Crystal	System	Theory	Remark	Result
amorphous silicon nitride with excess silicon and 13 at.% incorporated H (SiN:H, simulated as Si52N56H16)	reaction Si-N + HF → Si-F + H-N of one molecule with one Si-N bond, cleavage of one typical 1.71 Å bond between the attacked Si (bonded to 1 H, 3 N) and N (bonded to 3 Si, at 115° and 118° to the cleaved bond)	r2SCAN on r2SCAN+rVV10 geometries	the same calculation in r2SCAN+rVV10 missed its lab check on reaction energies; the glass is a bond-switching model; the attacked bond doesn't fully break	E(product) − E(empty glass) − E(free molecule) 0.95 eV
4H-silicon carbide	C_i defect, 4H polytype, charge 0, Cs symmetry, local vibrational mode: the 3rd highest of 4, mostly of atoms other than the defect's C	DFT (r2SCAN)	the ground state's spin is unsure	harmonic vibrational frequency 1033 cm^-1; ω_harm (¹²C → ¹³C at one C 1.36 Å from defect C) 1002 cm^-1
parallel-stacked heterobilayer of HfSe2 on ZrSe2 switched from AbC AbC to AbC BcA by interlayer sliding	site letters run upward, cations lowercase and anions uppercase, layers constrained to equal in-plane lattice constants	HSE06-D3(BJ) on r2SCAN+rVV10 geometries	not checked against measurements	change in the potential step ΔV = V(vacuum above) − V(vacuum below) -17.6 mV; switchable 2D sheet polarization (half the size of the change in dipole per area normal to the plane) 0.078 pC/m
wurtzite AlN co-doped with Zn (16.7% of cation sites) and Ta (8.33% of cation sites)	relaxed lattice parameters and positions (zero stress), one Al36Zn8Ta4N48 SQS, no configurational averaging	r2SCAN+rVV10	this method missed its lab check	thickness-extensional coupling factor squared, k_t² 7.3 %
alpha-quartz silica	H_i–N_O, charge state 0	DFT (r2SCAN)	such values missed their lab check; the frozen core may make Si's shifts 10 to 20% too large	average change in silicon 2p binding energy from its perfect-crystal value for 2 atoms 1.9 Å from the defect center (initial-state approximation) -0.33 eV; initial-state Si 2p core-level binding energy shift relative to the pristine crystal for an atom 3.3 Å from the defect center 0.05 eV; initial-state Si 2p core-level binding energy shift relative to the pristine crystal for an atom 3.5 Å from the defect center 0.12 eV
monoclinic (P21/c) ZrO2 with Gd on 6.25% of the cation sites, Sc on 6.25% of the cation sites and compensating vacancies on 3.12% of the O sites	stress-free, one quasi-random Zr28Gd2Sc2O62 cell	DFT (r2SCAN)	not checked against measurements	average ion-clamped dielectric constant ε_∞ 4.72
clean W(110)	C atom (in CO; bonded to O, and to 4 W of the surface) of reacted tricarbonyl(1,3-cyclohexadiene)ruthenium (split into C8H8O2Ru (on W) and CO (on W)), surface coverage 0.88 nm⁻²	r2SCAN ΔSCF on r2SCAN+rVV10 geometries	its lab check passed, but had no case like this; other products may be lower	C 1s binding energy (referenced to the Fermi level, calibrated to one measured line) 284.75 eV
gaseous ZrCp(NH2)	name: amido(cyclopentadienyl)zirconium	binary-encounter-Bethe (BEB) theory on Hartree-Fock orbitals with an ωB97M-V threshold	not checked against measurements; Hartree-Fock's electronic state may differ from DFT's	total cross section for ionization by electron impact at 50 eV 18.5 Å²; total cross section for ionization by electron impact at 70 eV 19.1 Å²; total cross section for ionization by electron impact at 100 eV 18.3 Å²; total cross section for ionization by electron impact at 200 eV 14.3 Å²; total cross section for ionization by electron impact at 500 eV 8.33 Å²; total cross section for ionization by electron impact at 1000 eV 5.03 Å²